With r2SCAN+U, we obtain for BaMoO6Se (P3m1) a magnetization M of 0.00 μB/atom.
Calculations on the copper cobalt fluoride CuCoF6 (C2) with r2SCAN+U yield a magnetization M of 0.75 μB/atom.
With r2SCAN+rVV10, we obtain for double perovskite CrFeLa2O6 (R-3) a magnetization M of 0.20 μB/atom.
Calculations on the vanadium cobalt boride V5CoB12 (P6/mmm) with r²SCAN yield a magnetization M of 0.10 μB/atom.
With r2SCAN+rVV10, we obtain for B6CuS2Si (C2/m) a magnetization M of 0.00 μB/atom.
With GGA-PBE, we obtain for the lead oxide PbO (P4/nmm) a magnetization M of 0.00 μB/atom.
Calculations on the rubidium nickel phosphide Rb2NiP2 (Cmcm) with r²SCAN yield a magnetization M of 0.00 μB/atom.
With r2SCAN+D4, we obtain for PH4Cl5 (Cm) a magnetization M of 0.00 μB/atom.
Calculations on intermetallic LaMgCu (P-62m) with GGA-PBE yield a magnetization M of 0.00 μB/atom.
Calculations on the strontium lutetium protactinium oxide Sr2LuPaO6 (P2_1/c) with r²SCAN yield a magnetization M of 0.00 μB/atom.
Calculations on the potassium magnesium aluminum fluoride KMgAlF6 (Imma) with r²SCAN yield a magnetization M of 0.00 μB/atom.
Calculations on intermetallic K3AgAu2Bi2 (C2/m) with r2SCAN+rVV10 yield a magnetization M of 0.00 μB/atom.
Calculations on B12Ca3Li2Si2 (I4/mmm) with r²SCAN yield a magnetization M of 0.00 μB/atom.
With GGA-PBE, we obtain for NdTl (P4/mmm) (remark: 4f moments left out) a magnetization M of 0.00 μB/atom.
With r2SCAN+rVV10, we obtain for HLiO (Imm2) a magnetization M of 0.00 μB/atom.
With PBE+U, we obtain for AsCrMnO6 (P-42_1m) a magnetization M of 0.67 μB/atom.